## tetragonal Cs2CuAuBr6 in I4/mmm, tetragonal
PBEsol results
lowest zone-center optical phonon frequency (negative if imaginary): 34.83 cm^-1

## trigonal Fe2Si in P-3m1, trigonal, +1% biaxial strain in the (0001) plane, other dimensions held
PBEsol results
lowest zone-center optical phonon frequency (negative if imaginary): 214.7 cm^-1

## tetragonal V3Zn in P4/mmm, tetragonal
PET-OMat-S (machine-learned potential) results
lowest zone-center optical phonon frequency (negative if imaginary): 169.0 cm^-1

## orthorhombic BaYZn4 in Immm, orthorhombic, on the lattice of CaYZn4
HSE06 results
lowest zone-center optical phonon frequency (negative if imaginary): -48.32 cm^-1

## tetragonal RhPt2Sn in P4/mmm, tetragonal, -2.4% uniaxial strain along [110]
PBEsol results
lowest zone-center optical phonon frequency (negative if imaginary): 100.5 cm^-1

## trigonal Ga3NAs2 in P3m1, trigonal, +2.4% biaxial strain in the (10-10) plane
r²SCAN results
lowest zone-center optical phonon frequency (negative if imaginary): 60.54 cm^-1

## ilmenite NiTiO3 in R-3
B3LYP results
remark: not the ground state
lowest zone-center optical phonon frequency (negative if imaginary): 182.4 cm^-1

## cubic V3In in Pm-3n, cubic
MACE-MPA-0 (machine-learned potential) results
lowest zone-center optical phonon frequency (negative if imaginary): 48.61 cm^-1

## hexagonal YSi2 in P6/mmm, hexagonal, +1.6% uniaxial strain along [0001]
SOGGA results
lowest zone-center optical phonon frequency (negative if imaginary): 136.2 cm^-1

## rhombohedral Hg5S3Te2 in R3m, rhombohedral
PBEsol results
lowest zone-center optical phonon frequency (negative if imaginary): 15.57 cm^-1

## tetragonal Mg4Cl3FAt4 in I-42m, tetragonal
HSE06+D3 results
lowest zone-center optical phonon frequency (negative if imaginary): -112.4 cm^-1

## LaRuIn5 in P4/mmm
PET-MAD-S 1.6 (machine-learned potential) results
lowest zone-center optical phonon frequency (negative if imaginary): 60.22 cm^-1

## trigonal Y2HfN3 in P-3m1, trigonal
PET-OMAD-S (machine-learned potential) results
lowest zone-center optical phonon frequency (negative if imaginary): 109.7 cm^-1

## triclinic TlTeS in P1, triclinic, +1.5% biaxial strain in the (001) plane
r²SCAN results
lowest zone-center optical phonon frequency (negative if imaginary): 32.15 cm^-1

## rhombohedral InRhF6 in R-3, rhombohedral
r²SCAN results
lowest zone-center optical phonon frequency (negative if imaginary): 144.2 cm^-1
⟨ε∞⟩: 2.880
long-wavelength index of refraction (isotropic average): 1.697

## rhombohedral LiYTe2 in R-3m, rhombohedral
PBEsol results
lowest zone-center optical phonon frequency (negative if imaginary): 93.92 cm^-1
⟨ε∞⟩: 9.145
long-wavelength index of refraction (isotropic average): 3.024

## chalcostibite CuSbS2 in Pnma
MACE-MPA-0 (machine-learned potential) results
lowest zone-center optical phonon frequency (negative if imaginary): 31.12 cm^-1

## tetragonal WFe2Ni in P4/mmm, tetragonal
EAM (force field) results
remark: doubtful: it relaxed to a cell whose proportions differ from the given one's by over 8%
lowest zone-center optical phonon frequency (negative if imaginary): 106.1 cm^-1

## rhombohedral K2BaMo2O8 in R-3m, rhombohedral, +1% uniaxial strain along [1-100]
PBEsol results
lowest zone-center optical phonon frequency (negative if imaginary): -40.50 cm^-1
⟨ε∞⟩: 3.119
long-wavelength index of refraction (isotropic average): 1.766

## tetragonal RhPdCu6 in P4/mmm, tetragonal
PET-OMat-S (machine-learned potential) results
lowest zone-center optical phonon frequency (negative if imaginary): 106.0 cm^-1

## ScSbSe3 in P21/m, -2% uniaxial strain along [100]
PET-OMAD-S+D3(BJ) (machine-learned potential) results
lowest zone-center optical phonon frequency (negative if imaginary): 55.30 cm^-1

## Pd3PtIn4 in Pm
r²SCAN results
lowest zone-center optical phonon frequency (negative if imaginary): 64.42 cm^-1

## orthorhombic Pt5NiSi3 in Amm2, orthorhombic
PET-OMat-S (machine-learned potential) results
lowest zone-center optical phonon frequency (negative if imaginary): 45.39 cm^-1

## tetragonal BaLaTi2O6 in P4/mmm, tetragonal
PBEsol results
lowest zone-center optical phonon frequency (negative if imaginary): 61.90 cm^-1

## In2SbAs in I-42d
r²SCAN results
lowest zone-center optical phonon frequency (negative if imaginary): 46.32 cm^-1
mean κ_lat (T = 300 K): 12.70 W/(m·K)
phonon thermal conductivity perpendicular to the c-axis at 300 K: 12.73 W/(m·K)
κph ∥ c at 300 K: 12.65 W/(m·K)
isotropic average of the lattice thermal conductivity tensor at 300 K in the absence of isotopic disorder: 12.73 W/(m·K)

## palmierite-type Ba3V2O8, -1% biaxial strain in the (0001) plane
r²SCAN results
lowest zone-center optical phonon frequency (negative if imaginary): 46.19 cm^-1
⟨ε∞⟩: 3.706
long-wavelength index of refraction (isotropic average): 1.925
double refraction (ne − no): 0.010

## rhombohedral In2Al3As3P2 in R3m, rhombohedral
r²SCAN results
lowest zone-center optical phonon frequency (negative if imaginary): 43.38 cm^-1
⟨ε∞⟩: 8.793
long-wavelength index of refraction (isotropic average): 2.965

## RbIn2BiI6 in R3
PET-MAD-S 1.6 (machine-learned potential) results
lowest zone-center optical phonon frequency (negative if imaginary): 22.11 cm^-1

## rhombohedral WPd4 in R-3m, rhombohedral
EAM (force field) results
lowest zone-center optical phonon frequency (negative if imaginary): 39.60 cm^-1

## tetragonal HfTiAu2 in P4mm, tetragonal
PBEsol results
lowest zone-center optical phonon frequency (negative if imaginary): 100.1 cm^-1
phonon contribution to the basal-plane electrical resistivity at 300 K: 14.36 micro-ohm cm
ρc (phonon-limited, 300 K): 25.59 micro-ohm cm
electron-phonon coupling strength λ: 0.235
electronic MFP λe (T = 300 K): 8.913 nm

## tetragonal RbBa2SbO in P4/mmm, tetragonal
PBEsol results
lowest zone-center optical phonon frequency (negative if imaginary): -65.84 cm^-1

## tetragonal Cd3SnSe4 in I-42m, tetragonal, +2% uniaxial strain along [100], other dimensions held
MACE-MPA-0 (machine-learned potential) results
lowest zone-center optical phonon frequency (negative if imaginary): 32.61 cm^-1